Computed values

Be2TeS (P2/m) / mBEEF (remark: doubtful: it includes the strain energy of another functional's geometry) / mixing energy relative to BeTe and BeS in the R-3m structure: 42.70 meV per atom